Crystal	System	Functional	Remark	Increase in IIR per cell, reported as one line of the same peak amplitude [km/mol]
HfO₂ (amorphous, surface OH: 6.7 nm⁻²)	gain peak (mostly the bend of OH bonded to two Hf) in the infrared difference spectrum (after less before, reacting groups only, field normal to the surface, 20 cm-1 line width) of the step O-HfCl3* + H2O → O-HfCl2(OH)* + HCl (earlier: HfCl4 binds at O-H and loses Cl as HCl), simulation cell of 1.2 nm²	r2SCAN+rVV10	not checked against measurements; one small patch, and a learned potential made the glass; the product may have lower forms	3.1
OH-terminated α-cristobalite SiO₂(101) with 4.9 single Si-OH groups per nm²	gain peak (mostly the O-H stretch of hydrogen-bonded OH bonded to Si; the lower in wavenumber of 2 such) in the infrared difference spectrum (after less before, reacting groups only, field normal to the surface, 20 cm-1 line width) of the step O-SiMe3* + SiH(NMe2)3 → O-SiH(NMe2)2* + SiMe3(NMe2) (earlier: SiMe3(NMe2) binds at O-H and loses NMe2 as HNMe2), simulation cell of 1.6 nm²	r2SCAN+rVV10	not checked against measurements; the product may have lower forms	770
clean Si(001)-2×1	gain peak (mostly the Si-H stretch of SiH bonded to three Si) in the infrared difference spectrum (after less before, reacting groups only, field normal to the surface, 20 cm-1 line width) of the step GeH3CH3(g) → GeH2CH3* + H* (at the two atoms of one dimer (bare Si and bare Si)), 2.4 nm² cell	r2SCAN+rVV10	not checked against measurements; the product may have lower forms	12
Ru(0001), with a quarter layer of O in hcp hollows (2×2)	gain peak (mostly the C-H stretch of CH bonded to two C and Pt) in the infrared difference spectrum (after less before, reacting groups only, field normal to the surface, 20 cm-1 line width) of the step Pt(MeCp)Me3 → Pt(MeCp)Me2* + Me*, simulation cell of 1.0 nm²	r2SCAN+rVV10	not checked against measurements; the product may have lower forms	1.4